compound  space group  theory  effective mass of electrons [m₀]
FeAl2O4  P1  r²SCAN+U  6.70
Rb3Sr2USe6  C2/m  r²SCAN+rVV10  5.70
K3La(AsO4)2  P21  DFT-r2SCAN  0.53
K2NaInBr6  P21/c  r²SCAN+rVV10  0.68
K3SmHo2Te6  C2/m  r²SCAN+rVV10  0.48
AgCuCdSnSe4  I-4  HSE06 + spin-orbit coupling  0.09
CaSiP2  C2/c  DFT-r2SCAN  0.45
PaVO5  C2/c  DFT-r2SCAN  4.70